Computed values

At the r2SCAN meta-GGA level, As_Ga–O_As in zincblende gallium monoarsenide (F-43m) (q = -1) (remark: such values missed their lab check; one k-point can split like atoms by about 0.3 eV) shows an As 3d XPS binding energy shift from the pristine host (initial-state approximation, one atom 4.2 Å away from the defect center) of -0.27 eV and an initial-state As 3d BE shift vs. the perfect crystal (avg. of 2 atoms, 4.6 Å from defect center) of -0.29 eV.